crystal, symmetry, case, theory, result
NaRb2AsF6, "Fm-3m, no. 225", -, r2SCAN, lattice parameter a 8.628 angstrom
Ga6IrRuBa2, "Fm-3m, no. 225", "point defect Pd_Ru, on 1 of 4 sublattice sites", r2SCAN, lattice parameter a 9.655 angstrom; average nearest-neighbor distance at the 6-coordinate dopant site 2.503 angstrom; change in cell volume per atom -0.800 %
TaWN2, P3m1, "Se substituting for N (next to 4 W), 25% Se", r2SCAN, lattice parameter a 3.090 angstrom; unit-cell parameter c 13.45 angstrom; average nearest-neighbor distance at the 4-coordinate dopant site 2.506 angstrom; change in cell volume per atom 12.41 %
Hf2BaO5, "C2/m, no. 12", "point defect P_O (site 5 of 8), on 1 of 30 sublattice sites", r2SCAN, lattice parameter a 18.34 angstrom; unit cell dimension b 4.099 angstrom; unit-cell parameter c 9.927 angstrom; average distance from the dopant site to its nearest neighbor 2.468 angstrom; change in cell volume per atom 1.812 %
Ruddlesden–Popper Ti2Sr3O7, -, "point defect Ag_Sr (12-fold site), on 1 of 6 sublattice sites", r2SCAN, lattice parameter a 3.895 angstrom; unit-cell parameter c 20.41 angstrom; average nearest-neighbor distance at the 12-coordinate dopant site 2.777 angstrom; change in cell volume per atom -0.574 %
CoHfSi, "Pnma, no. 62", -, r2SCAN, lattice parameter a 6.364 angstrom; unit cell dimension b 3.812 angstrom; unit-cell parameter c 7.032 angstrom
Pb7S3Se4, "C2/m, no. 12", -, r2SCAN, lattice parameter a 18.77 angstrom; unit cell dimension b 4.308 angstrom; unit-cell parameter c 10.55 angstrom
Cr3C2, Cmcm, "Mo substituting for Cr (site 2 of 2), 1 in 18", r2SCAN, lattice parameter a 2.825 angstrom; unit cell dimension b 9.225 angstrom; unit-cell parameter c 6.880 angstrom; average nearest-neighbor distance at the 4-coordinate dopant site 2.141 angstrom; change in cell volume per atom 1.732 %
Ag3PTe4, "Pmn21, no. 31", -, r2SCAN, lattice parameter a 8.754 angstrom; unit cell dimension b 7.623 angstrom; unit-cell parameter c 7.294 angstrom
wolframite-type TaScO4, -, -, HSE06, lattice parameter a 4.801 angstrom; unit cell dimension b 5.686 angstrom; unit-cell parameter c 5.109 angstrom
Ga4CaO7, "C2/c, no. 15", "point defect Mo_Ga (site 2 of 2), on 1 of 16 sublattice sites", HSE06, lattice parameter a 13.18 angstrom; unit cell dimension b 9.125 angstrom; unit-cell parameter c 5.684 angstrom; average nearest-neighbor distance at the 4-coordinate dopant site 1.961 angstrom; change in cell volume per atom 1.105 %
ZB InAs, -, "point defect Nb_In, 12.5% Nb-doped", r2SCAN, lattice parameter a 6.093 angstrom; average nearest-neighbor distance at the 4-coordinate dopant site 2.578 angstrom; change in cell volume per atom -0.744 %
Al2InN3, "Imm2, no. 44", -, r2SCAN, lattice parameter a 3.212 angstrom; unit cell dimension b 9.716 angstrom; unit-cell parameter c 4.579 angstrom
Zn3Pd2Ti, "P4mm, no. 99", -, PBEsol, lattice parameter a 3.171 angstrom; unit-cell parameter c 8.502 angstrom
Cu4Sc3Si4, "C2/m, no. 12", "point defect Pb_Si (3-fold site), on 1 of 12 sublattice sites", r2SCAN, lattice parameter a 7.571 angstrom; unit cell dimension b 13.15 angstrom; unit-cell parameter c 3.966 angstrom; average nearest-neighbor distance at the 3-coordinate dopant site 2.614 angstrom; change in cell volume per atom 2.544 %
Ca4PBr5, "C2/m, no. 12", "point defect Ge_P, on 1 of 4 sublattice sites", HSE06, lattice parameter a 18.41 angstrom; unit cell dimension b 4.196 angstrom; unit-cell parameter c 8.461 angstrom; average nearest-neighbor distance at the 6-coordinate dopant site 2.941 angstrom; change in cell volume per atom 1.236 %
Cu2CaP2, "I4/mmm, no. 139", "point defect Cl_P, on 1 of 18 sublattice sites", r2SCAN, lattice parameter a 3.954 angstrom; unit-cell parameter c 10.23 angstrom; average nearest-neighbor distance at the 5-coordinate dopant site 2.726 angstrom; change in cell volume per atom 2.957 %
Sn2Zn2AsSb3, "C2, no. 5", "point defect Si_Sn, on 1 of 8 sublattice sites", r2SCAN, lattice parameter a 13.76 angstrom; unit cell dimension b 6.183 angstrom; unit-cell parameter c 6.172 angstrom; average nearest-neighbor distance at the 4-coordinate dopant site 2.574 angstrom; change in cell volume per atom -1.750 %
Ta2TiC3, Pmmm, "N substituting for C (site 2 of 4), 4.17% N", r2SCAN, lattice parameter a 3.127 angstrom; unit cell dimension b 4.415 angstrom; unit-cell parameter c 9.383 angstrom; average nearest-neighbor distance at the 6-coordinate dopant site 2.259 angstrom; change in cell volume per atom -0.135 %
MoW4Ta, "P-3m1, no. 164", -, r2SCAN, lattice parameter a 4.508 angstrom; unit-cell parameter c 5.494 angstrom
L12 Al3Ti, -, "point defect Cd_Ti, on 1 of 8 sublattice sites", r2SCAN, lattice parameter a 3.981 angstrom; average nearest-neighbor distance at the 12-coordinate dopant site 2.854 angstrom; change in cell volume per atom 1.913 %
Bi2O3, Pbcn, "Ge substituting for Bi, 12.5% Ge", r2SCAN, lattice parameter a 11.31 angstrom; unit cell dimension b 5.638 angstrom; unit-cell parameter c 5.527 angstrom; average nearest-neighbor distance at the 5-coordinate dopant site 1.861 angstrom; change in cell volume per atom -0.475 %
rhombohedral Al4C3, "R-3m, no. 166", "point defect Rh_Al (4-fold site), on 1 of 28 sublattice sites", r2SCAN, lattice parameter a 3.325 angstrom; unit-cell parameter c 25.30 angstrom; change in cell volume per atom 0.655 %
SnCdCu2Se2Te2, "Fmm2, no. 42", "point defect Cl_Te, on 1 of 8 sublattice sites", r2SCAN, lattice parameter a 8.396 angstrom; unit cell dimension b 8.496 angstrom; unit-cell parameter c 12.13 angstrom; average nearest-neighbor distance at the 4-coordinate dopant site 2.681 angstrom; change in cell volume per atom -1.131 %